At the r2SCAN level, substitutional Cd on the In site (CdIn) in ScPtPdIn in F-43m, #216 (1 in every 8 substituted) shows a density of states within about 0.4 eV of the Fermi level of 0.464 states/eV per atom.

According to r2SCAN, substitutional P on the S site (PS) in ordered AgInS0.5Te1.5 in C2, #5 (1 in every 4 substituted) has a substitution energy of 1.52 eV.

According to PET-MAD-S 1.6 (machine-learned potential), Na9Ta2VTe12 in P3m1 has an elastic Debye temperature of 126.0 K.

At the PBEsol level, ThIrBi in F-43m shows a bulk modulus of 122 GPa.

According to r²SCAN+SOC, substitutional Sn on the Bi site (SnBi) (site 1 of 2) in AuBi2As in R3m, #160 (7.14% Sn substitution) has a density of states within about 0.4 eV of the Fermi level of 0.425 states/eV per atom.

At the HSE06 level, a (100) slab of InCrO3 in Pnma, #62 (8.0 Å thick film) (remark: not the ground state) shows an ionization potential of 6.33 eV.

According to r2SCAN, a (100) slab of BaNiGa3 in I4mm, #107 (6.6 Å thick film) has a work function of 3.27 eV.

According to HSE06, a (10-10) slab of kotulskite (palladium monotelluride) (3.6 Å thick film) has a density of states within about 0.2 eV of the Fermi level of 0.466 states/eV per atom.

At the HSE06 level, substitutional Al on the Si site (AlSi) in Ti5Si2Bi in Fmmm, #69 (1 in every 8 substituted) shows a density of states within about 0.4 eV of the Fermi level of 0.722 states/eV per atom.

According to HSEsol, a (001) film of CrAl2 (thickness ~12 Å, Mg replacing the outermost Al atoms) has a density of states within about 0.2 eV of the Fermi level of 0.387 states/eV per atom, a spin polarisation near the Fermi level of -19.41 % and a largest spin moment on one atom of 3.647 μB.

At the r²SCAN+rVV10 level, a (001) slab of CoAsTe in P2_13, #198 (11.8 Å thick film) shows an electron affinity of 4.65 eV.

At the r2SCAN level, Y3NbO7 in C222_1, #20 shows a density of 5.351 g/cm³, a mean distance to the nearest neighbour of 2.093 Å, a lattice constant a of 7.513 Å, a lattice constant b of 10.49 Å, a lattice constant c of 7.429 Å and a mean distance from Nb to its 6 nearest neighbours of 1.981 Å.

According to r2SCAN, a (110) slab of Sc3TiIr4 in P4/mmm, #123 (4.4 Å thick film) has a density of states within about 0.2 eV of the Fermi level of 0.564 states/eV per atom.

At the r²SCAN+rVV10 level, a sheet of PdTeO3 in P2_1/m, #11 (2-layer slab) shows an electron effective mass of 1.39 m_e.

According to SevenNet-0 (machine-learned potential), a (100) slab of Li2HgSiSe4 in I-42m, #121 (5.7 Å thick film) has a surface energy of 0.36 J/m2.

According to PBEsol, substitutional Sb on the Ge site (SbGe) in HfRu2Ge in Fm-3m, #225 (1 in every 8 substituted) has a density of states within about 0.4 eV of the Fermi level of 0.452 states/eV per atom.